Computed values

Crystal; System; Theory; Remark; log10 of an upper bound on the high-pressure rate constant in s⁻¹ at 200 °C; log10 of an upper bound on the high-pressure rate constant in s⁻¹ at 300 °C; log10 of an upper bound on the high-pressure rate constant in s⁻¹ at 400 °C
gas-phase reaction AlHI2 → AlHI + I; -; a collision-limit estimate on r2SCAN-D4//PBE0-D3(BJ); not checked against measurements; -19.4; -13.1; -8.7
the gas-phase reaction RuI4 → RuI3 + I; -; a collision-limit estimate on ωB97M-V//PBE0-D3(BJ); "not checked against measurements; unsure, as CCSD(T) disagrees"; 3.0; 5.7; 7.6
gas-phase reaction SCl2 → SCl + Cl; -; a collision-limit estimate on r2SCAN-D4//PBE0-D3(BJ); not checked against measurements; -11.9; -7.0; -3.6
gas-phase reaction Ag(hfac)(NCMe) → Ag(hfac) + MeCN; NCMe: acetonitrile, hfac: hexafluoroacetylacetonato; a collision-limit estimate on r2SCAN-D4//PBE0-D3(BJ); not checked against measurements; 4.1; 6.3; 7.9